First-principles data

Q: What does SevenNet-l3i5 (machine-learned potential) give for triclinic Mg₂STe (P1)?
A: The E_form is -1.11 eV/atom.

Task: estimate the OFR2 result for tetragonal Mn₃CoNi₄ (P4/mmm) (remark: doubtful: it includes the strain energy of another functional's geometry).
Answer: E_form 0.02 eV/atom

Task: estimate the DFT-PBEsol result for tetragonal LaBi₂ (P4/nmm).
Answer: E_form -0.69 eV/atom

Task: estimate the DFT-HSE06 result for CaHfN2 (P4/nmm).
Answer: E_form -1.53 eV/atom

Task: estimate the DFT-PBEsol result for tetragonal Sc₄GaN₅ (I4/m).
Answer: E_form -1.66 eV/atom

Task: estimate the r2SCAN+rVV10 result for monoclinic SrFeAl₂ (P2₁/m) (remark: doubtful: it includes the strain energy of another functional's geometry).
Answer: E_form -0.08 eV/atom

Q: What does DFT-r2SCAN give for tetragonal TiCrIr₆ (P4/mmm) (remark: doubtful)?
A: The E_form is -0.49 eV/atom.

Q: What does rev-vdW-DF2 give for Ba4Zn6TlGaSn8 (I-42m) (remark: doubtful: it includes the strain energy of another functional's geometry)?
A: The E_form is -0.38 eV/atom.

Q: What does DFT-r2SCAN give for Co3Ni2Cu (P3m1) (remark: doubtful: it includes the strain energy of another functional's geometry)?
A: The E_form is 0.03 eV/atom.

Task: estimate the DFT-r2SCAN result for orthorhombic Fe₇Co (Pmmm).
Answer: E_form -0.07 eV/atom

Q: What does r2SCAN+D3(BJ) give for trigonal GeP₂O₆F₂ (P3̄)?
A: The E_form is -2.41 eV/atom.

Q: What does DFT-r2SCAN give for trigonal PbHg₃SSe₃ (P3m1)?
A: The E_form is -0.26 eV/atom.

Q: What does DFT (LDA) give for rhombohedral AgCrTe₂ (R3̄m) (remark: doubtful: it includes the strain energy of another functional's geometry)?
A: The E_form is 0.17 eV/atom.

Task: estimate the r2SCAN+rVV10 result for trigonal Ta₂Sn₂S₇Se (P3m1).
Answer: E_form -0.85 eV/atom

Task: estimate the MACE-MPA-0 (machine-learned potential) result for Ti3MnPt12 (Im-3m).
Answer: E_form -0.77 eV/atom

Task: estimate the BEEF-vdW result for monoclinic TaNb₅C₃Se₆ (Cm).
Answer: E_form -0.80 eV/atom

Task: estimate the PET-MAD-S 1.6 (machine-learned potential) result for orthorhombic ZnGa₂Po₄ (Ama2).
Answer: E_form -0.25 eV/atom

Task: estimate the PET-OMAD-S (machine-learned potential) result for HfMoSn2S8 (C2/m).
Answer: E_form -0.70 eV/atom

Q: What does DFT-PBEsol give for HfMn2As2 (I4/mmm)?
A: The E_form is -0.35 eV/atom.

Q: What does DFT-r2SCAN give for monoclinic Cd₄MgS₃Te₂ (Cm)?
A: The E_form is -0.80 eV/atom.

Task: estimate the PET-OMat-S (machine-learned potential) result for orthorhombic FeIr₃ (Cmcm).
Answer: E_form -0.05 eV/atom

Task: estimate the PET-MAD-S 1.6 (machine-learned potential) result for tetragonal TaRu₈ (I4/mmm).
Answer: E_form 0.02 eV/atom

Task: estimate the DFT-r2SCAN result for tetragonal YSc₄Pt₅ (P4/mmm).
Answer: E_form -1.31 eV/atom

Task: estimate the RPA@r2SCAN result for tetragonal NbNi₂Al₃ (P4/mmm).
Answer: E_form -0.53 eV/atom